Calculated properties

DFT-r2SCAN run on Fe diffusion in bulk fcc Cu (remark: this method missed its lab check) finished: migration barrier of the pair of substitutional Fe and a vacancy on Cu sites = 0.79 eV